DFT results

PtCuAl3 intermetallic (P-3m1), neutral missing copper atom, simulation box of 30 atoms by DFT-PBE → mean outward shift of the defect site's first shell of neighbours -0.044 Å, largest shift of a host atom 0.098 Å
ordered Sn0.5Si0.5O2 (Cmmm), (010)-oriented surface, 15.9 Å thin film by DFT (LDA) → electron affinity 5.75 eV
yttrium scandium nitride YSc2N3 (P-3m1), titanium incorporated on the scandium sublattice, 1 of 8 replaced by PET-OMat-S (machine-learned potential) → substitution energy 0.44 eV
LaTe2 (Pma2), (100) surface, 20.3 Å film by MS2 → work function 4.43 eV
HgZnS2 (P63mc), Br substituting for S (next to 1 Hg and 3 Zn), 1 in 16 by DFT (LDA) (remark: doubtful: it includes the strain energy of another functional's geometry) → substitution energy 0.73 eV
Ti2CGa MAX phase (P63/mmc), lead incorporated on the gallium sublattice, 25% Pb-doped by DFT (LDA) → density of states within about 0.4 eV of the Fermi level 0.401 states/eV per atom
ordered In0.25Al0.25Ga0.5P (Cm) by DFT-PBEsol (remark: doubtful: it includes the strain energy of another functional's geometry) → energy of mixing from InGa3P4 and InAl3P4 in the Cm structure 1.177 meV/atom
BiSbSe3 (R3m), freestanding sheet, 1-layer slab by PET-OMat-S+D3(BJ) (machine-learned potential) → cleavage energy 0.37 J/m²
lanthanum palladium selenide LaPd3Se4 (Pm-3n), neutral missing palladium atom, simulation box of 32 atoms by AM05 → calculated gap between filled and empty levels 0.000 eV
TiOF (R-3m), (0001)-oriented surface, 5.8 Å thin film by DFT-PBEsol → work function 4.00 eV
1H-CaAlSi (P-6m2), (11-20)-oriented surface, 12.6 Å thin film by DFT-PBEsol (remark: doubtful: it includes the strain energy of another functional's geometry) → surface energy 1.13 J/m²
calcium indium nitride Ca2InN (Cmcm), (001)-oriented surface, 12.5 Å thin film by DFT-PBE → surface energy 0.57 J/m²
ordered GaSe0.5S0.5, neutral missing gallium atom (next to 1 Ga and 3 Se) in a sheet, simulation box of 36 atoms by DFT-PBE → height between the outermost atoms 5.003 Å, mean outward shift of the defect site's first shell of neighbours -0.291 Å, largest shift of a host atom 1.440 Å
clinocervantite (SbO2), (001)-oriented surface, 9.1 Å thin film by DFT-PBEsol → work function 6.35 eV
MoMn (Cmmm), (010) surface, 10.6 Å film by DFT-PBEsol (remark: doubtful) → work function 4.66 eV
Ti5NbRu6 intermetallic (I4/mmm) by WC+SOC → density of states within about 0.4 eV of the Fermi level 0.530 states/eV per atom
NiCu5 intermetallic (C2/m), (110)-oriented surface, 9.8 Å thin film by DFT-PBE → surface energy 1.65 J/m²
SrGaAl intermetallic, slab cut parallel to the (11-20) plane, ≈11-Å-thick layer by DFT-PBEsol → work function 3.65 eV
ordered InSe0.5S0.5 (P-3m1), neutral missing selenium atom, 32-site supercell, all Δμ = 0 relative to the elemental phases by PBE+D3 (remark: doubtful: it includes the strain energy of another functional's geometry) → formation energy 2.07 eV
Ba2LaAg3O7 (Pmmm) by DFT (r2SCAN) → density of states within about 0.4 eV of the Fermi level 0.181 states/eV per atom
beta-Ga2O3, (100)-oriented surface, 6.0 Å thin film by DFT-PBEsol → ionization energy 7.10 eV
ordered CuInS1.5Se0.5 (C2), bromine incorporated on the sulfur sublattice (site 1 of 2), 1 of 12 replaced by DFT-PBE (remark: doubtful: it includes the strain energy of another functional's geometry) → substitution energy 0.81 eV
rhombohedral Al4C3 by DFT-PBEsol (remark: doubtful: it includes the strain energy of another functional's geometry) → formation energy -0.11 eV per atom; vs measured: formation enthalpy = -0.309 eV/atom (298 K)
FePTe3 (R-3), freestanding sheet, 1-layer slab by rev-vdW-DF2 → formation energy 0.08 eV per atom